Computed values

* Si(111) with every top Si atom bearing a single H, etch step I2(g) → I (on its neighbour I) + I (on the site's own Ge), with the surface's Ge-I parted, which frees I2 (the first reaction of I2 near the Ge-Si back bond of (*Si)GeI3), periodic surface cell, 1.15 nm² in area: RPBE//r2SCAN+rVV10 (remark: not checked against measurements) adsorption energy before reaction (negative if bound) 0.14 eV, reaction energy (from the separated reactants to the product) 0.12 eV
* AlOF (amorphous), ligand transfer F* + SiCl2(CH3)2 → Cl* + SiFCl(CH3)2, which hands Cl to a top Al atom (originally bonded to 4 F and 2 O), periodic surface cell, 1.39 nm² in area: rev-vdW-DF2//r2SCAN+rVV10 (remark: not checked against measurements; one site of one small amorphous model; the starting site has a lower form) adsorption energy before reaction (negative if bound) -0.70 eV, reaction energy (from the separated reactants to the separated products) -0.10 eV, reaction energy (from the separated reactants to the adsorbed products, before desorption) -1.08 eV, desorption energy of the gaseous product 0.97 eV
* clean Si(001)-(2×1) with one subsurface Sn atom just below the reaction site, reaction SiH2Cl2(g) → SiHCl2* + H* (dissociative adsorption) at the two atoms of one dimer (bare Si and bare Si), slab model with a 2.36 nm² lateral cell: RPBE//r2SCAN+rVV10 (remark: not checked against measurements) adsorption energy before reaction (negative if bound) 0.19 eV, reaction energy (from the separated reactants to the product) -1.55 eV
* bare β-Si3N4(10-10), etch step CH3Cl(g) → CH3 (on 1 N) + Cl (on 1 Si), with the surface's N-Si parted (CH3Cl breaking its C-Cl bond), 1.32 nm² cell: rev-vdW-DF2//r2SCAN+rVV10 (remark: not checked against measurements) adsorption energy before reaction (negative if bound) -1.17 eV, reaction energy (from the separated reactants to the product) -4.05 eV
* hydroxylated (101) surface of α-cristobalite SiO₂, 4.9 OH nm⁻², all single silanols, reaction O-SiPh(OMe)2* + H2O → O-SiPh(OH)(OMe)* + MeOH (co-reactant's ligand exchange; following O-H* + SiPh(OMe)3 → O-SiPh(OMe)2* + MeOH; the grafted Si is bonded to one O of the surface), slab model with a 1.63 nm² lateral cell: RPBE//r2SCAN+rVV10 (remark: not checked against measurements) adsorption energy before reaction (negative if bound) -0.24 eV, reaction energy (from the separated reactants to the separated products) -0.06 eV, reaction energy (from the separated reactants to the separated products, at the best site found) -0.16 eV, reaction energy (from the separated reactants to the adsorbed products, before desorption) -0.23 eV, desorption energy of the gaseous product 0.17 eV
* diamond(111), with one H on each top C atom, reaction C-H* + Hf(NMe2)4 → C-Hf(NMe2)3* + HNMe2 (ligand exchange on a hydrogen-ended surface), slab model with a 0.88 nm² lateral cell: HSE06-D3(BJ)//r2SCAN+rVV10 (remark: not checked against measurements; crowded by its periodic images) adsorption energy before reaction (negative if bound) -0.80 eV
* HfF₄(100) surface, ligand transfer F* + SiCl(CH3)3 → Cl* + SiF(CH3)3, which hands Cl to a top Hf atom (originally bonded to 6 F), periodic surface cell, 1.52 nm² in area: rev-vdW-DF2//r2SCAN+rVV10 (remark: not checked against measurements) adsorption energy before reaction (negative if bound) -0.90 eV, reaction energy (from the separated reactants to the separated products) -0.11 eV, reaction energy (from the separated reactants to the adsorbed products, before desorption) -0.85 eV, desorption energy of the gaseous product 0.75 eV
* H-covered Si(001)-2×1, with one C atom just under the site, reaction Si2H6(g) + H* → SiH3* + SiH4(g) (exchange with a surface group; the molecule's Si atom gives one of its own H atoms to the leaving group, and takes the surface's) at a surface Si atom, 2.36 nm² cell: ωB97M-V//r2SCAN+rVV10 with a CCSD(T) cluster correction (remark: not checked against measurements) adsorption energy before reaction (negative if bound) -0.43 eV, reaction energy (from the separated reactants to the separated products) -0.22 eV, reaction energy (from the separated reactants to the adsorbed products, before desorption) -0.42 eV, desorption energy of the gaseous product 0.21 eV
* clean GaAs(111)A-(2×2) surface, reaction SiH4(g) → SiH3* + H* (dissociative adsorption; SiH3 goes to the As atom and H to the Ga atom) at two bonded surface atoms (bare Ga and bare As), slab model with a 1.66 nm² lateral cell: ωB97M-V//r2SCAN+rVV10 (remark: not checked against measurements) adsorption energy before reaction (negative if bound) -0.27 eV, reaction energy (from the separated reactants to the product) 0.02 eV
* Cl-covered Ge(110), reaction P(SiH3)3(g) + Cl* → P(SiH3)2* + SiH3Cl(g) (exchange with a surface group; the two bonds swap partners) at a surface Ge atom, 1.36 nm² cell: ωB97M-V//r2SCAN+rVV10 (remark: not checked against measurements; includes the strain of a crowded layer) adsorption energy before reaction (negative if bound) -0.45 eV, reaction energy (from the separated reactants to the separated products) -0.16 eV, reaction energy (from the separated reactants to the adsorbed products, before desorption) 1.59 eV
* fluorinated m-HfO₂(-111), F areal density 18.3 × 10¹⁴ cm⁻², etch step *HfF5 + HCl(g) → *HfF5-Cl + H (on 1 F) (HCl splitting its H-Cl bond), periodic surface cell, 1.31 nm² in area: ωB97M-V//r2SCAN+rVV10 (remark: not checked against measurements; the surface is metastable, as it has a lower form) adsorption energy before reaction (negative if bound) -0.38 eV
* Si₀.₅Ge₀.₅(100)-(2×1) with its dimer atoms each bearing one F, etch step F2(g) → F (on a further Si) + F (on its neighbour Ge and a further Si), with the surface's Ge-Si parted (the first reaction of F2 near the Ge-Ge back bond of (*Ge)2GeF2; once the site has reacted with 1 F2), periodic surface cell, 1.22 nm² in area: RPBE//r2SCAN+rVV10 (remark: not checked against measurements; one random arrangement of the alloy) adsorption energy before reaction (negative if bound) 0.21 eV, reaction energy (from the separated reactants to the product) -4.90 eV
* clean, fully strained Si₀.₇₅Ge₀.₂₅(001)-2×1, lattice-matched in plane to Si (strain −1.0%), reaction SiH2Cl2(g) → SiHCl2* + H* (dissociative adsorption) at the two atoms of one dimer (bare Ge and bare Ge), slab model with a 2.36 nm² lateral cell: RPBE//r2SCAN+rVV10 (remark: not checked against measurements; one random arrangement of the alloy) adsorption energy before reaction (negative if bound) 0.17 eV, reaction energy (from the separated reactants to the product) -0.78 eV
* bare Mo(110) surface, reaction BCl3 → BCl2* + Cl* (dissociative adsorption), slab model with a 1.12 nm² lateral cell: rev-vdW-DF2//r2SCAN+rVV10 (remark: not checked against measurements) adsorption energy before reaction (negative if bound) -2.15 eV, reaction energy (from the separated reactants to the product) -3.03 eV, reaction energy (from the separated reactants to the product, at the best site found) -3.19 eV
* hydroxylated MgO(111), with 13.1 bridging OH per nm², reaction OH* + aniline → NHPh* + H2O (surface group's replacement), 0.91 nm² cell: r2SCAN+rVV10 (remark: not checked against measurements) adsorption energy before reaction (negative if bound) -0.59 eV